Calculated properties

* Ba$_3$NpO$_6$ (C2/m, No. 12): r2SCAN+U energy above hull 10 meV/atom, density 6.73 g/cm³
* LaIrSn2 (Cmcm): r²SCAN electrons per atom (filled shells, Sn 5s) 1.3, band centre from the Fermi level (filled shells, Sn 5s) -7.87 eV, electrons per atom (filled shells, Sn 5p) 2.7, band centre from the Fermi level (filled shells, Sn 5p) -3.06 eV
* AgCr$_3$O$_9$ (C222$_1$, No. 20): r2SCAN+U nearest neighbours (Cr–O) 1.58 Å, nearest neighbours (Ag–O) 2.28 Å
* Ga$_3$Mg$_2$Pd (Pmm2, No. 25): r²SCAN interband ε2 (0.5 eV) 62, interband ε2 (0.75 eV) 43, interband ε2 (1 eV) 38, interband ε2 (1.25 eV) 30, interband ε2 (1.5 eV) 26, interband ε2 (2 eV) 26
* C11H17N5S2 (P-1): r2SCAN+rVV10 mean Bader charge (C) 0.37 e, mean Bader charge (H) 0.04 e, mean Bader charge (N) -1.08 e, mean Bader charge (S) 0.31 e
* LaP$_2$Ru$_2$ (I4/mmm, No. 139): r²SCAN absorption of a small sphere in water (400 to 700 nm) 15 μm²/μm³, absorption of a small sphere in water (700 to 1350 nm) 7.7 μm²/μm³
* Cd$_2$KO$_{10}$P$_3$ (P2$_1$/m, No. 11): r²SCAN electrons per atom (filled shells, O 2p) 5.1, band centre from the valence band top (filled shells, O 2p) -2.92 eV
* Ni$_2$O$_6$SrTe (R3, No. 146): r2SCAN+U shifted to the HSE06 gap refractive index at long wavelengths 1.97, electronic permittivity 3.89, refractive index at 589 nm 2.02, birefringence at long wavelengths 0.022, birefringence at 589 nm 0.022, Abbe number 29
* SrRhIrB2 (I-4m2): r²SCAN resistivity times mean free path along worst axis 101 ×10⁻¹⁶ Ω m²
* C$_2$H$_{12}$MoN$_6$O$_4$ (P2$_1$/m, No. 11): r2SCAN+rVV10 mean Bader charge (Mo) 2.68 e, mean Bader charge (C) 1.84 e, mean Bader charge (O) -1.08 e, mean Bader charge (N) -1.33 e, mean Bader charge (H) 0.50 e
* AuLaSi$_3$Sr (Fmmm, No. 69): r²SCAN bulk modulus 83 GPa
* K$_3$Po$_2$Se$_2$Ta (Fmm2, No. 42): r2SCAN shifted to the HSE06 gap with spin–orbit coupling computed onset above band gap 0.04 eV, onset of direct absorption at 10 per μm 2.40 eV, direct absorption at 589 nm 6.6 per μm, efficiency of an ideal solar cell 0.5 μm thick by direct absorption 28.5 %
* AgAu$_6$Ba$_2$Sn (C2/m, No. 12): r²SCAN nearest neighbours (Au–Sn) 2.75 Å, nearest neighbours (Ag–Au) 2.76 Å, nearest neighbours (Ba–Au) 3.38 Å
* Hf5PtZn4 (P4/mmm): r²SCAN interband ε2 (0.5 eV) 50, interband ε2 (0.75 eV) 38, interband ε2 (1 eV) 35, interband ε2 (1.25 eV) 28, interband ε2 (1.5 eV) 27, interband ε2 (2 eV) 25
* Br$_3$Li$_6$N (Fm-3m, No. 225): r²SCAN density 2.73 g/cm³
* Ag2Ni3(HPO4)(PO4)2 (Ima2): r2SCAN+U largest spin moment within a sphere 1.72 μB, mean spin splitting in the top 1 eV of filled states 0.004 eV, mean spin splitting in the bottom 1 eV of empty states 0.011 eV, best other order less best altermagnet -0.4 meV per magnetic atom